DFT results

| Formula | Symmetry | System | Functional | net spin moment [Bohr magnetons per atom] | experiment |
|---|---|---|---|---|---|
| AlMnSi | #131 | - | DFT-PBEsol | 0.32 | - |
| CaMn₂P₂ | #164 | +1.5% strain applied along the [0001] axis | DFT-PBEsol | 0.67 | - |
| iron dicarbide | #58 | lattice parameters set to FeN₂ values | DFT-PBEsol | 0.12 | - |
| GaNi₂Pd | #123 | - | DFT (LDA) | 0.15 | - |
| Ga₂LaTi₂ | #139 | lattice parameters set to LaSc₂Ga₂ values | LAK | 0.49 | - |
| Fe4PdPt3 | I4/mmm | - | PBEsol+SOC | 1.64 | - |
| VCl3 | R-3c | - | DFT (r2SCAN) | 0.50 | - |
| corundum-type vanadium sesquioxide | #167 | +1.6% strain applied along the [0001] axis | DFT-PBEsol | 0.44 | - |
| epsilon-triiron nitride | - | - | WC | 1.51 | saturation moment per atom = 1.51 μB (average per Fe atom) |
| IrLa₆O₁₂ | #148 | - | MGGAC | 0.16 | - |
| MgO₃V | #63 | -0.8% (100) biaxial strain | revTPSS | 0.20 | - |
| L12 MnNi3 | Pm-3m | - | WC | 1.16 | saturation moment per atom = 1.1 μB (Cu3Au(L1_2) type, ordered, extrapolated to 0 K, highest reported value) |
| AlMg₃Ti₄ | #123 | lattice parameters set to Mg₃Sc₄Al values | mBEEF | 0.82 | - |
| Ba₄Ge₄MnZn₃ | #121 | - | HSEsol | 0.39 | - |
| CrF₆GeIn | #143 | +0.75% strain applied along the [112̄0] axis | TASK | 0.33 | - |